DFT results

1. B2 RhAl [No. 221], -1% uniaxial strain along [111]: DFT-PBEsol intrinsic resistivity at 300 K 4.3 μΩ·cm